Calculated properties

1. Ba₅Mg (1 1 0) surface [C2/m, No. 12], 8.3-Å-thick slab: mBEEF work function 2.3 eV